Simulation summary

compound & space group & case & theory & remark & result & measured \\
\hline
Mn$_{3}$HgS$_{4}$ & Pmm2, No. 25 & on the lattice of Cd3HgS4 & DFT (PBEsol) & - & maximum atom-resolved spin moment 4.382 μ_B & - \\
C$_{5}$BCl$_{2}$MnO$_{5}$ & Fdd2, No. 43 & at 1 GPa & rVV10 & - & average electron effective mass 2.06 m_0 & - \\
Cs$_{3}$TaS$_{4}$ & I$\bar{4}$2m, No. 121 & - & DFT (PBEsol) & - & harmonic mean of the directional hole effective masses 1.997 m_0 & - \\
AgAlS$_{2}$ & R3m, No. 160 & - & HSE06 hybrid DFT & - & lattice constant a 3.519 Å; c-axis lattice parameter 20.65 Å; theoretical density 4.475 g/cm3; mean NN distance 2.409 Å & AgAlS2 (chalcopyrite, I-42d): density = 3.93 g/cm³ (298 K) \\
PbS & P6$_{3}$mc, No. 186 & -1% biaxial strain in the (0001) plane & HSE06 hybrid DFT & - & calculated direct band gap 0.864 eV & unstrained PbS (rocksalt, Fm-3m): smallest direct gap = 0.41 eV (300 K) \\
W$_{5}$Co & Cmmm, No. 65 & -0.75% uniaxial strain along [100] & HSE06 hybrid DFT & doubtful & strain energy 1.072 meV/atom; uniaxial stress (+ tensile, − compressive) -3.115 GPa & - \\
SnGeSi4N8 & I-4 & - & HSE06 hybrid DFT & - & calculated direct band gap 4.465 eV; arithmetic mean of the Voigt and Reuss shear moduli 125.2 GPa; VRH-averaged elastic modulus E 320.0 GPa; second-order elastic constant C$_{11}$ 360.8 GPa; second-order elastic constant C$_{12}$ 186.5 GPa; second-order elastic constant C$_{13}$ 191.9 GPa & - \\
C$_{6}$Br$_{3}$F$_{3}$ & C2/c, No. 15 & - & r2SCAN0 & - & calculated direct band gap 4.987 eV & - \\